compound, space group, system, method, volume [Å³ per atom]
SbAsSe4, "P1, No. 1", -, r2SCAN+rVV10, 26.1
CoScVS4, "C2/m, No. 12", -, r2SCAN+rVV10, 17.8
Fe8VS8, Fm-3m, -, r2SCAN, 17.2
VRhGa2, P4/mmm, -, r2SCAN, 14.1
ScAs3Se6, "C2/c, No. 15", -, r2SCAN+rVV10, 25.4
TiCrSi2, P4/mmm, -, r2SCAN, 13.3
BaCdOS, "I-4m2, No. 119", -, r2SCAN, 22.0
SnTeSe, P21/m, -, rev-vdW-DF2, 30.1
Co3GaGe2, P6/mmm, -, r2SCAN, 13.7
NbMn3Os2, "R32, No. 155", nonmagnetic calculation, r2SCAN, 13.1
Ag3AlGe2, "Imma, No. 74", -, r2SCAN, 18.9
ZrMo2N4, "P-31m, No. 162", -, r2SCAN, 11.4